Compound	Symmetry	Functional	Remark	Result
RbO2Cl	Cmcm	PBEsol	without LO-TO splitting	highest optical phonon frequency at Γ 823 cm⁻¹
Mg2AuN	R3m, No. 160	PET-OMAD-S (machine-learned potential)	-	modulus of rigidity (Hill average) 44.99 GPa; Hill-averaged Young's modulus 116.2 GPa; elastic stiffness c11 169.5 GPa; elastic stiffness c12 57.26 GPa; elastic stiffness c13 60.21 GPa; elastic stiffness c33 145.5 GPa
Ta2TiWC3	R3m, No. 160	optB88-vdW	-	electronic DOS in a window of about ±0.2 eV centered on the Fermi energy 0.501 states/eV per atom
BeAg2TiS4	I-42m, No. 121	MS1	-	V/N 20 Å3/atom